First-principles data

ordered W0.75Mo0.25 in Fm-3m, single indium impurity atom | DFT-r2SCAN | solution energy of In: 1.49 eV | indium solution energy E_sol at saturation: 1.56 eV | change in supercell volume due to one In atom: 3.5 Å^3
Y3Ge5 in Fdd2, single indium impurity atom | DFT-r2SCAN | solution energy of In: 0.52 eV | indium solution energy E_sol at saturation: 0.54 eV | change in supercell volume due to one In atom: 7.3 Å^3
Ir3Si2 in P-3m1, single indium impurity atom | DFT-r2SCAN | solution energy of In: 1.28 eV | indium solution energy E_sol at saturation: 1.70 eV | change in supercell volume due to one In atom: 10.0 Å^3
Mo2Ta2C3 in C2/m, single indium impurity atom | DFT-r2SCAN | solution energy of In: 2.86 eV | indium solution energy E_sol at saturation: 2.92 eV | change in supercell volume due to one In atom: 4.3 Å^3
Fe2MnGe3 in Cmmm, single indium impurity atom | DFT-r2SCAN | solution energy of In: 0.20 eV | indium solution energy E_sol at saturation: 0.20 eV | change in supercell volume due to one In atom: 6.9 Å^3
Hf6ScN in C2/c, single indium impurity atom | DFT-r2SCAN | solution energy of In: -0.59 eV | indium solution energy E_sol at saturation: 1.25 eV | change in supercell volume due to one In atom: -3.0 Å^3
W2C in Pbcn, single indium impurity atom | DFT-r2SCAN | solution energy of In: 2.90 eV | indium solution energy E_sol at saturation: 2.90 eV | change in supercell volume due to one In atom: 4.7 Å^3
ordered Hf1.5Zr0.5N in C2/m, single indium impurity atom | DFT-r2SCAN | solution energy of In: 1.87 eV | indium solution energy E_sol at saturation: 2.88 eV | change in supercell volume due to one In atom: 1.5 Å^3
Cr2Ti in Fd-3m, single indium impurity atom | DFT-r2SCAN | solution energy of In: 1.21 eV | indium solution energy E_sol at saturation: 2.00 eV | change in supercell volume due to one In atom: 2.6 Å^3
Zr6ScN8 in Fm-3m, single indium impurity atom | DFT-r2SCAN | solution energy of In: 1.88 eV | indium solution energy E_sol at saturation: 1.88 eV | change in supercell volume due to one In atom: 2.2 Å^3
MnP-type PdGe, single indium impurity atom | DFT-r2SCAN | solution energy of In: -0.36 eV | indium solution energy E_sol at saturation: 0.08 eV | change in supercell volume due to one In atom: 5.1 Å^3
hexagonal YSi2, single indium impurity atom | DFT-r2SCAN | solution energy of In: 0.52 eV | indium solution energy E_sol at saturation: 0.58 eV | change in supercell volume due to one In atom: 14.0 Å^3